Simulation summary

Er2 O6 W1 (P2/c, #13) by r2SCAN -> energy separation between the two highest valence bands 0.00 eV
Ba3YScS6 (R-3c) by r2SCAN+rVV10 -> energy separation between the two highest valence bands 0.00 eV
In1 Nb1 O12 P2 S1 (Cc, #9) by r2SCAN -> energy separation between the two highest valence bands 0.00 eV
Ge2 Se6 Si1 (C2/c, #15) by r2SCAN+rVV10 -> energy separation between the two highest valence bands 0.22 eV
In1 Nb3 O24 P6 (R3, #146) by r2SCAN -> energy separation between the two highest valence bands 0.00 eV
Ga1 O6 Y3 (Cmc21, #36) by r2SCAN -> energy separation between the two highest valence bands 0.10 eV
Ca1 H6 Na1 Y1 (P-6, #174) by r2SCAN -> energy separation between the two highest valence bands 0.12 eV
Al1 Cd2 Na1 Se4 (I-42m, #121) by r2SCAN+rVV10 -> energy separation between the two highest valence bands 0.15 eV
Os1 Pt1 Sb2 Ti2 (I-42d, #122) by r2SCAN -> energy separation between the two highest valence bands 0.00 eV
Cu2 Mg1 Se4 Si1 (I-42m, #121) by r2SCAN -> energy separation between the two highest valence bands 0.00 eV
Ag1 Cu1 In2 S8 Sn2 (Imm2, #44) by r2SCAN -> energy separation between the two highest valence bands 0.00 eV
Cs1 Cu3 Se4 Ti1 (P21/m, #11) by r2SCAN+rVV10 -> energy separation between the two highest valence bands 0.01 eV
Ag1 Cd1 Cl6 Sc1 (P-31c, #163) by r2SCAN+rVV10 -> energy separation between the two highest valence bands 0.00 eV
Cs1 O6 Ta1 U1 (Imma, #74) by r2SCAN -> energy separation between the two highest valence bands 0.01 eV
C11H19NO (P21, #4) by r2SCAN+rVV10 -> energy separation between the two highest valence bands 0.00 eV
I1 K2 O1 Rb1 (P4/mmm, #123) by r2SCAN+rVV10 -> energy separation between the two highest valence bands 0.11 eV
C11H12ClNO3 (P-1) by r2SCAN+rVV10 -> energy separation between the two highest valence bands 0.13 eV
Ag5 F2 S4 V1 (Amm2, #38) by r2SCAN -> energy separation between the two highest valence bands 0.08 eV
Cl1 Cs4 P1 (R-3m, #166) by r2SCAN+rVV10 -> energy separation between the two highest valence bands 0.11 eV
wurtzite LiCl by r2SCAN -> energy separation between the two highest valence bands 0.00 eV
O6 S2 Sr1 (R3, #146) by r2SCAN+rVV10 -> energy separation between the two highest valence bands 0.33 eV
B1 Br1 Mg2 N2 (C2/c, #15) by r2SCAN -> energy separation between the two highest valence bands 0.27 eV
Ba5 Hf2 N6 (P-1, #2) by r2SCAN -> energy separation between the two highest valence bands 0.01 eV
Cd1 Cl2 Cs2 O6 V2 (Cm, #8) by r2SCAN -> energy separation between the two highest valence bands 0.10 eV
Co2 Ga1 Sb1 Ta2 (I-42d, #122) by r2SCAN -> energy separation between the two highest valence bands 0.00 eV
Dy3 K4 Nd1 Te8 (R-3m, #166) by r2SCAN+rVV10 -> energy separation between the two highest valence bands 0.00 eV
Ag2 Ba1 F2 Se2 Sr1 (P4mm, #99) by r2SCAN -> energy separation between the two highest valence bands 0.00 eV
As2 Cs1 O8 Sb1 (P-3, #147) by r2SCAN -> energy separation between the two highest valence bands 0.00 eV
F4 La1 Rb1 (Pnma, #62) by r2SCAN -> energy separation between the two highest valence bands 0.00 eV
C12H10AgN5O3 (P-1, #2) by r2SCAN+rVV10 -> energy separation between the two highest valence bands 0.01 eV
Br1 H1 I1 Rb1 (Pm, #6) by r2SCAN+rVV10 -> energy separation between the two highest valence bands 0.02 eV
CsTbBeSe3 (Cmcm) by r2SCAN+rVV10 -> energy separation between the two highest valence bands 0.00 eV